Calculated properties

1. orthorhombic NbY3O7 [C2221]: r2SCAN distance to the convex hull 7 meV/atom, cohesive energy (E_coh) 7.16 eV/atom, ρ_calc 5.35 g/cm^3
2. orthorhombic V4Y3GdO16 [C222]: r2SCAN one-dimensional rms displacement of Gd atoms at 298 K 0.068 Å, one-dimensional rms displacement of Y atoms at 298 K 0.069 Å, one-dimensional rms displacement of V atoms at 298 K 0.067 Å, one-dimensional rms displacement of O atoms at 298 K 0.096 Å
3. orthorhombic rubidium hydroxide [Cmc21], conduction electrons: HSE06 + spin-orbit coupling absolute Seebeck coefficient S(T = 300 K) at doping level N = 1e+18 cm⁻³ -378 uV/K, absolute Seebeck coefficient S(T = 300 K) at doping level N = 1e+19 cm⁻³ -190 uV/K, absolute Seebeck coefficient S(T = 300 K) at doping level N = 1e+20 cm⁻³ -57 uV/K
4. MgFeCr4O8 [Cm], at 300 K: r²SCAN+U median MFP of heat-carrying phonons 180 nm, median group velocity of heat-carrying phonons 4.1 km s⁻¹, median τph (heat carriers) 35 ps